Calculations on ordered Na<sub>0.75</sub>Li<sub>0.25</sub>O (space group Cm) with r2SCANh yield a calculated E<sub>g</sub> of 3.7 eV.
With AM05, we obtain for a Si<sub>Ge</sub> center (3-fold site) in Ca<sub>3</sub>Pt<sub>2</sub>Rh<sub>2</sub>Ge<sub>4</sub> (space group C2/m) (1-in-12 replacement) (remark: doubtful: it includes the strain energy of another functional's geometry) a substitution energy of -0.3 eV.
With MS0, we obtain for PtPd<sub>4</sub>Bi (space group C2/m) (remark: doubtful: it includes the strain energy of another functional's geometry) a ΔE<sub>f</sub> of -0.1 eV/atom.
Calculations on the (11-20) surface of HfTi<sub>3</sub>C<sub>2</sub>As<sub>2</sub> (space group P3m1) (8.0-Å-thick slab) with DFT-r2SCAN yield a mean distance to the closest neighbouring atom of 2.212 Å, a slab thickness between the outermost nuclei of 7.326 Å and a minimum interatomic distance of 2.048 Å.